{"formula": "monoclinic CaYIrZn", "sg": "C2", "xc": "hybrid DFT (HSE06)", "average volume per atom [A^3/atom]": 23.3}
{"formula": "monoclinic TiCoSi(010) surface", "sg": "P21/m", "case": "slab thickness = 7.3 Å", "xc": "DFT-PBEsol", "workfunction [eV]": 4.55}
{"formula": "orthorhombic ScAlInTe4", "sg": "Imma", "xc": "DFT (r2SCAN)", "average volume per atom [A^3/atom]": 31.4}
{"formula": "rhombohedral ScInSe2(11-20) surface", "sg": "R-3m", "case": "slab thickness = 9.6 Å", "xc": "hybrid DFT (HSE06)", "E_surf [J/m²]": 0.56}
{"formula": "trigonal Ti6Bi2N(0001) surface", "sg": "P-3m1", "case": "slab thickness = 14.4 Å", "xc": "hybrid DFT (HSE06)", "remark": "doubtful: it includes the strain energy of another functional's geometry", "E_surf [J/m²]": 1.61}
{"formula": "monoclinic Ga5SiP2As3Sb", "sg": "Cm", "case": "pair in the far arrangement", "xc": "hybrid DFT (HSE06)", "remark": "doubtful: it includes the strain energy of another functional's geometry", "pair association energy (negative favors association) [eV]": -0.239}
{"formula": "tetragonal Sn3Si5", "sg": "I-42m", "case": "Sb_{Sn} (site 2 of 2), 1 of 15 replaced", "xc": "DFT (r2SCAN)", "remark": "doubtful", "substitution energy [eV]": 0.83}
{"formula": "rhombohedral MgScS2(11-20) surface", "sg": "R-3m", "case": "slab thickness = 5.4 Å", "xc": "DFT-PBEsol", "calculated energy gap [eV]": 0.00}